Simulation summary

Compound; Symmetry; Functional; Result
monoclinic Cs6GaSb3; P2_1/m; DFT-HSE06; "HSE06 bulk modulus 11 GPa; elastic shear modulus μ at the HSE06 level 7 GPa; modulus of elasticity (HSE06) 17 GPa"
tetragonal ordered Hg0.5Cd0.5Se; I-42d; HSE06+D3; "HSE06 bulk modulus 58 GPa; elastic shear modulus μ at the HSE06 level 15 GPa; modulus of elasticity (HSE06) 42 GPa; vm 1.66 km s⁻¹; smallest directional shear modulus 8.0 GPa"
orthorhombic Nb4As3; Cmcm; DFT-HSE06; "HSE06 bulk modulus 183 GPa; elastic shear modulus μ at the HSE06 level 99 GPa; modulus of elasticity (HSE06) 253 GPa"
cubic ordered Cs0.5Rb0.5PaTe3; Fm-3m; DFT-HSE06; "HSE06 bulk modulus 45 GPa; elastic shear modulus μ at the HSE06 level 21 GPa; modulus of elasticity (HSE06) 53 GPa"